DFT results

Compound & Space group & System & Functional & Remark & Result \\
\hline
N in place of one Ti atom 5.1 Å below the Si/Ti-terminated Ti5Si3(0001) surface & - & N relaxes off the site & rev-vdW-DF2 & - & vertical position of N above the clean surface's outermost atoms -3.75 Å; off-centre displacement of the nitrogen atom 2.40 Å; distance between N and the closest Ti atom 2.06 Å; net Bader charge of N -1.59 e; max. host atom displacement 0.15 Å \\
shorted metal-ferroelectric-metal structure of Pca2_1 Hf0.5Zr0.5O2(001) with Ti-terminated TiN(111) as top and bottom electrodes & - & 8 cation planes thick, ordered alloy, rock-salt TiN strained to fit the film, abrupt single-domain model, polarization counted from cubic fluorite, with 1/2 O removed for each outermost cation at its top interface & PBEsol with a finer k-mesh on r2SCAN+rVV10 geometries & not checked against measurements & net energy change on reversing the polarization from down to up 0.00 J m⁻² \\
aqueous-phase scission of the silicon–oxygen bond in Si(OH)3-OSi(OH)3 (a molecular model for SiO2) by the HF2⁻ ion & - & plus 4 explicit H2O, etchant conc. 1 M, proceeding associatively on a path other than the lowest found & ωB97M-V/SMD//B3LYP-D4 & this method missed its lab check & Gibbs free energy barrier at 25 °C (largest rise from the reactants or any preceding minimum) 42.8 kJ mol⁻¹ \\
the gas-phase reaction SiHMe(OEt)2 + HF → SiMeF(OEt)2 + H2 & - & - & ωB97M(2)//PBE0-D3(BJ) & not checked against measurements; the barrier from the reactants' complex may be much higher & one-step barrier height in enthalpy at 298 K with respect to the free reactants 100.9 kJ mol⁻¹ \\
wurtzite-structure Al0.75Sc0.25N with 8.33% of its cation sites occupied by Y & - & (0001) film, in-plane biaxial strain +1%, a single quasi-random Al32Sc12Y4N48 configuration & DFT (LDA) & not checked against measurements & lattice parameter a 3.298 Å; c lattice parameter 4.895 Å \\
amorphous TiO2 with 4.1 OH/nm² & - & inhibitor layer of acetylacetone (enol) (bound by Hacac + OH* → C5H7O2* + H2O), surface cell area 1.46 nm², 0.7 molecules nm⁻² & r2SCAN+rVV10 & one patch of a glass that a learned potential made; sensitive to the site & absolute energy of the slab's highest occupied level (vs. vacuum) -6.51 eV; conduction band minimum of the slab relative to vacuum -3.92 eV \\
an extra Zn atom in amorphous AlN & - & Fermi level at mid-gap & DFT (r2SCAN) & not checked against measurements; a learned potential made the glass; no lower charge was tried & most stable charge state 0.00 e \\
scission of CH3CHC* into CH2CHC* and H* on the (011) face of PtSi terminated by Si (axes b < a < c) & - & - & harmonic transition-state theory on optB88-vdW//rev-vdW-DF2 & the same calculation in rev-vdW-DF2 missed its lab check on barriers & log10 of the reverse rate constant in s⁻¹ at 300 °C, per site at unit coverages 2.6 \\
Ga2O3 in the amorphous phase & - & Ga atom (neighbours O at 1.85, 1.92, 1.96, 2.04, 2.09 and 2.10 Å; nearest metal Ga at 2.82 Å; 3.77 Å from the defect) at an O vacancy (charge +2; the missing O was bonded to 3 Ga; nearest metals Ga at 1.9 Å, Ga at 2.1 Å, Ga at 2.3 Å, Ga at 3.0 Å and Ga at 3.1 Å) & LAK on r2SCAN geometries & such values missed their lab check; a learned potential made the glass; includes a lasting rearrangement of the glass & C_Q(⁷¹Ga) -25.9 MHz; quadrupolar asymmetry parameter ηQ 0.67 \\
gallium antimonide (GaSb) & F-43m, cubic & γ-line for a rigid shift of 1/2[1-10] on the (111) plane, shuffle-type slip, 2×10²⁰ h⁺/cm³ of free carriers & DFT (r2SCAN) & not checked against measurements & unstable stacking energy, atoms relaxed laterally as well as along the fault normal 989 mJ/m²; normalised shear displacement at the peak of the γ-line, relaxed laterally and along the normal 0.5 \\
M-phase (P21/c) Hf0.5Zr0.5O2 (010) film with 8 layers of metal ions and vacuum on both sides & - & Hf and Zr ordered on alternating planes, unpassivated & one-shot HSE06 on r2SCAN+rVV10 orbitals and geometries & not checked against measurements; the k-mesh can miss a band edge & E_vac − E_VBM at the surface with the higher E_vac 8.94 eV; ionisation potential referenced to the lower of the two faces' vacuum levels 8.91 eV; electron affinity Eea of the termination with the higher vacuum energy 3.69 eV; electron affinity of the surface with the lower vacuum level 3.66 eV; calculated energy band gap (counting any surface states) 5.25 eV \\
amorphous multicomponent oxide with In, Ga and Zn cations in a mole ratio of 5:1:3 & - & In atom (bonded to 5 O; to 6 O without the defect; 2.34 Å from the defect) at an O vacancy (charge 0; the missing O was bonded to 4 In; nearest metals In at 1.8 Å, In at 2.2 Å, In at 2.3 Å, In at 2.5 Å and In at 3.7 Å) & DFT (r2SCAN) & not checked against measurements; a learned potential made the glass; with the core hole its sign may differ & initial-state In 1s core-level shift (CLS) from the mean In binding energy in the defect-free film 0.07 eV; In 1s BE shift (initial state only, same atom, defective minus pristine) 0.28 eV \\
dehydrated amorphous SiO2 with 1.4 free OH groups per nm² and strained, exposed Si atoms & - & Si3H8 adsorbed, slab cell with a surface area of 1.45 nm² & r2SCAN+rVV10 & one patch of a glass that a learned potential made; the slab has a lower form & shift in the slab cell's dipole moment caused by adsorption (positive end towards vacuum counted as positive) -0.03 e Å; zero-point vibrational energy correction to E_ads 0.05 eV; harmonic ΔS of adsorption at 250 °C and 1 bar -171 J/(mol K) \\
tetragonal Hf0.5Zr0.5O2:Si (P42/nmc, Si at 6.25% of cations) & - & epitaxially strained to the (111) plane of the polar phase at -1% biaxial strain, in its own lowest-energy orientation, single Hf15Zr15Si2O64 SQS & DFT (r2SCAN) & the same calculation in r2SCAN+rVV10 missed its lab check; the tetragonal cell is distorted, and is tetragonal only on average & energy relative to the polar orthorhombic Pca2_1 film -38.9 meV per formula unit \\
the gas-phase abstraction Co(tmeda)Cl2 + H → Co(CH3N(CH3)CH2CHN(CH3)CH3)Cl2 + H2 & - & tmeda: tetramethylethylenediamine & transition-state theory with Eckart tunneling on PBE0-D3(BJ)//ωB97X-D3(BJ) & not checked against measurements; spin-contaminated; part of the path wasn't followed, so the barrier may be higher & common logarithm of the high-pressure limiting rate coefficient in cm³ molecule⁻¹ s⁻¹ at 100 °C -13.0; common logarithm of the high-pressure limiting rate coefficient in cm³ molecule⁻¹ s⁻¹ at 200 °C -12.6; common logarithm of the high-pressure limiting rate coefficient in cm³ molecule⁻¹ s⁻¹ at 300 °C -12.2; common logarithm of the high-pressure limiting rate coefficient in cm³ molecule⁻¹ s⁻¹ at 400 °C -12.0 \\
the gas-phase reaction V(OEt)4 + NH3 → V(NH2)(OEt)3 + EtOH & - & - & r2SCAN-D4//PBE0-D3(BJ) & not checked against measurements; the saddle lies below the separated products; the barrier from the reactants' complex may be much higher & one-step barrier height in enthalpy at 298 K with respect to the free reactants 44.9 kJ mol⁻¹ \\
4H-SiC(0001) with single-bilayer steps and hydrogen passivation everywhere but the reaction site & - & reaction Cl* + H* → HCl(g) (recombinative desorption) at an atom of a step's edge and a top atom bonded to it (C-Cl and Si-H), lateral cell area of 2.62 nm² & HSE06-D3(BJ)//r2SCAN+rVV10 & r2SCAN+rVV10 missed its lab check on barriers; a higher saddle may lie on the way; a lower path may exist; other bonds change too; the saddle covers only part of the step; the surface rearranged as it relaxed & forward activation energy 2.78 eV; Ea,overall incl. desorption (largest energy increase from any state to a later one) 4.12 eV \\
interstitial O in amorphous InGaZnO4 of low density (5.53 g/cm³) & - & charge 0, as a peroxide ion, with O bonded to Ga at 1.87 Å, Zn at 1.95 Å, and O bonded to Zn at 1.96 Å, Zn at 2.19 Å & DFT (r2SCAN) & a learned potential made the glass & distance between the two bonded oxygen atoms 1.481 Å; maximum harmonic wavenumber ν̃_max of the defect atoms, host held fixed 874 1/cm; mean Bader charge on those oxygen atoms -0.71 e \\
amorphous In-Ga-Zn oxide (In:Ga:Zn = 2:1:1) & - & In atom (with a share of the trapped electrons; neighbours O at 2.12, 2.25, 2.26 and 2.30 Å; nearest metal Zn at 2.90 Å; 2.6 Å from the defect) at interstitial H (charge -1; as a hydroxyl; nearest metals In at 2.6 Å, Zn at 2.6 Å, In at 2.6 Å, In at 2.6 Å and Zn at 2.7 Å) & HSE06 ΔSCF on r2SCAN geometries & not checked against measurements; a learned potential made the glass; it may ionize in a larger cell; metals trap two of the electrons, and in HSE06 such forms are almost never as stable as charge +1; without the cell's charged background, about 0.2 eV higher per unit of positive charge & In 3d BE shift vs. mean In BE of the defect-free film -0.94 eV \\
clean NiSi(010) slab (Miller indices referred to the Pnma cell with b shortest) & - & reacted NF3 (split into N (on Ni and Si) and 3 × F (on Si)), adsorbate coverage of 0.89 per nm² & r2SCAN on r2SCAN+rVV10 geometries & the thin slab distorts; the surface is metastable, as it has a lower form; other products may be lower & WF after adsorption 5.26 eV \\
dissociation of adsorbed CHNH into adsorbed HCN and H on the N/Ti-terminated TiN(100) surface & - & - & rev-vdW-DF2 & not checked against measurements & ΔE_rxn (species adsorbed separately) 0.96 eV \\
α-aluminum oxide & R-3c, rhombohedral & vacant Al site, charge +3, spin 2, about C1 symmetry, nucleus: O with 4 Al at 1.86 to 1.97 Å, 2.33 Å from the atom with the most spin & r2SCAN on HSE06 geometries & a lower, rearranged state exists; the state is in doubt; the ground state is unsure & e²qQ/h for ¹⁷O 2.81 MHz; site spin magnetisation (Voronoi-cell integration) 0.114 electrons \\
La,Si-codoped polar orthorhombic (Pca2_1) Hf0.5Zr0.5O2 with La on 12.5% and Si on 6.25% of the cation sites and compensating vacancies on 3.12% of the O sites & - & cell and ions relaxed to zero stress, single Hf13Zr13La4Si2O62 SQS cell & r2SCAN+rVV10 & - & volume per cation 35.03 Å³; average anion off-centring along the polar direction, relative to the fluorite sites 0.219 Å \\
interstitial H near the interface of amorphous Al2O3 on amorphous In3GaZn2O8 & - & 3.2 Å into the amorphous Al2O3 from interface 1, bonded to 1 O at charge +1, bonded to 3 Al at charge -1 & HISS & one site in one model; one charge is only metastable; the same calculation in HSE06 missed its lab check & trap energy ET − EV for the +1/0 transition, with respect to the a-In3GaZn2O8 valence band 5.95 eV; trap energy ET − EV for the +1/-1 transition, with respect to the a-In3GaZn2O8 valence band 4.36 eV \\
elementary step CH3CHCHC* + * → CH3CCHC* + H* on Rh(111) & - & - & harmonic transition-state theory on rev-vdW-DF2 & this method missed its lab check on barriers & log10 of the forward rate coefficient in s⁻¹ at 200 °C 8.6; log10 of the forward rate coefficient in s⁻¹ at 300 °C 9.4; log10 of the forward rate coefficient in s⁻¹ at 400 °C 10.0; log10 of the reverse rate constant in s⁻¹ at 300 °C, per site at unit coverages 8.1 \\
gaseous TiCl2I & - & name: dichloroiodotitanium & PBE0-D3(BJ)//ωB97X-D3(BJ) & - & vertical IE 8.89 eV \\
solid Ru(C5H3BrI)(C5H5) (C5H3BrI has SMILES Brc1c[cH-]cc1I) & - & molecular crystal, space group P212121, 4 formula units per primitive cell, hypothetical packing copied from the Fe analogue & rev-vdW-DF2 & this method missed its lab check on differences between like compounds & zero-point energy change on sublimation -1.6 kJ mol⁻¹ \\
gaseous GaOF & - & name: fluorooxogallium & ωB97M-V without VV10//ωB97X-D3(BJ) & - & μ 2.61 D \\
amorphous HfO2 with 6.7 OH/nm² & - & reaction HfCl4 → HfCl3* + Cl* at a full inhibitor layer of benzenethiol (bound by PhSH + OH* → C6H5S* + H2O; 4.2 per nm²), slab cell with a surface area of 1.19 nm² & r2SCAN+rVV10 & one patch of a glass that a learned potential made & TS bond length of the reacting Hf–O pair 2.14 Å; shorter forming-or-breaking Cl-Hf distance at the TS 2.68 Å; TS Cl···Hf distance, longer reacting contact 3.09 Å \\
surface-bound CH3OH on aluminum-terminated Al3Ta(110) & - & - & RPBE//rev-vdW-DF2 & the same calculation in rev-vdW-DF2 missed its lab check & adsorption energy ΔE_ads (exothermic negative) -0.29 eV; formation energy E_f with respect to gaseous CH4, H2O and H2 1.00 eV \\
dissociative electron ionisation of an isolated BF2Cl molecule into BFCl⁺, atomic fluorine and 2 outgoing electrons & - & - & PBE0-D3(BJ)//ωB97X-D3(BJ) & not checked against measurements & thermodynamic threshold energy at 0 K 15.01 eV \\
elementary step cyclo[C(CCH3)CHCHCHCH]_ads → cyclo[C(CCH3)CCHCHCH]_ads + H_ads at the Si-terminated CoSi2(111) surface & - & - & RPBE//rev-vdW-DF2 & not checked against measurements & ΔE_rxn (species adsorbed separately) -0.08 eV \\